First-principles data

crystal  symmetry  case  method  remark  result
zinc-blende GeSi  F-43m  interstitial H, ordered model, charge +1, no free-carrier scattering, 1e20 defects/cm³  r2SCAN + T-matrix and Boltzmann transport  this method missed its lab check on dopants that give free carriers; the real, disordered material conducts heat much less well; rough, as an atom is too loosely held to be harmonic  mean defect-induced phonon scattering rate at 0.5 THz 0.0019 ns⁻¹; mean defect-induced phonon scattering rate at 1 THz 0.032 ns⁻¹; mean defect-induced phonon scattering rate at 1.5 THz 0.23 ns⁻¹; mean defect-induced phonon scattering rate at 2 THz 4.0 ns⁻¹; mean defect-induced phonon scattering rate at 3 THz 45 ns⁻¹; mean defect-induced phonon scattering rate at 4 THz 16 ns⁻¹
HfH$_{2}$Cl$_{2}$⁻(g) → HfHCl$_{2}$(g) + H⁻(g)  -  -  ωB97M-V//ωB97X-D3(BJ)  not checked against measurements  D(0 K) 3.45 eV
180° polarization domain wall on the (010) plane of orthorhombic HfO$_{2}$ (space group No. 29, Pca2_1)  -  with the tetragonal pattern reversed and the polar layers in register, which is locally Pbca, at +1% biaxial strain across the polar axis  r2SCAN  not checked against measurements  domain-wall energy -3.2 mJ/m²; barrier for rigid one-step wall motion, O staying in its cation tetrahedron 641.3 mJ/m²; change in polarization across the wall, with oxygen staying in its cation tetrahedron 96.6 μC/cm²
oxygen vacancy with incorporated sulfur near the interface of amorphous SiO$_{2}$ on amorphous InGaZnO$_{4}$, model 2  -  1.7 Å into the amorphous SiO2 from interface 1  HISS  one site in one model; includes a wider rearrangement of the stack; not checked against measurements  E$_{b}$(S) at constant q = +2 (vs. free S atom, E$_{b}$ > 0 means bound) 3.51 eV; dissociation energy for release of a free S atom, E$_{F}$ = E$_{VBM}$ of a-InGaZnO$_{4}$ 3.51 eV; E$_{b}$(S) at E$_{F}$ = midgap of a-InGaZnO$_{4}$ (vs. free S atom, E$_{b}$ > 0 means bound) 3.51 eV
amorphous Ta$_{2}$O$_{5}$ surface bearing 4.7 OH groups per nm²  -  reaction O-H* + Ru(EtCp)2 → O-Ru(EtCp)* + EtCpH (Ru(EtCp)2 = bis(ethylcyclopentadienyl)ruthenium) at a full inhibitor layer of acetylacetone (enol) (bound by Hacac + OH* → C5H7O2* + H2O; 3.1 per nm²), 1.27 nm² cell  r2SCAN+rVV10  not checked against measurements; one patch of a glass that a learned potential made; the slab has a lower form  adsorbed-product state energy with respect to the isolated reactants 0.98 eV; reaction energy between isolated reactants and isolated products 1.37 eV
amorphous 4:2:3 indium-gallium-zinc oxide  -  In atom (bonded to 5 O; 3.75 Å from the defect) at an O vacancy (charge +2; the missing O was bonded to 1 In, 1 Ga and 2 Zn; nearest metals Zn at 2.3 Å, Zn at 2.3 Å, Ga at 2.9 Å, Ga at 3.2 Å and In at 3.7 Å)  HSE06 on r2SCAN geometries  such values missed their lab check, which had only other elements; a learned potential made the glass; includes a lasting rearrangement of the glass; the sign means little, as η is near 1  ¹¹⁵In quadrupolar coupling constant C_Q 154 MHz
amorphous Al2O3 with 7.2 OH per nm²  -  reaction O-H* + MoO2Cl2 → O-MoO2Cl* + HCl at a full inhibitor layer of dichlorodimethylsilane (bound by SiMe2Cl2 + H* → SiC2H6Cl* + HCl; 3.6 per nm²), less one molecule per cell,, 1.11 nm² cell, gas at 10 Pa  transition-state theory on ωB97M-V//r2SCAN+rVV10  not checked against measurements; one patch of a glass that a learned potential made; the slab has a lower form; with estimated vibrations  Arrhenius activation energy at 400 °C, relative to the adsorbed state 1.25 eV; decadic logarithm of the rate coefficient in s⁻¹ for reaction out of the adsorbed state at 400 °C 2.0; base-10 logarithm of the reverse rate coefficient in s⁻¹ at 400 °C 10.5; log10 of the probability of reaction per gas-surface collision at 400 °C -10.3
free-standing ($\bar{1}$11) slab of monoclinic (P21/c) ZrO$_{2}$ with 6 cation layers  -  bare, doped with 1 Si for Zr per 44 Å² cell, dopants in the middle layers  r2SCAN+rVV10  not checked against measurements  Si substitution energy referenced to α-cristobalite (taken up) and monoclinic ZrO$_{2}$ (given off) 2.078 eV per Si; unsigned change in vacuum-level step relative to the undoped film 0.45 eV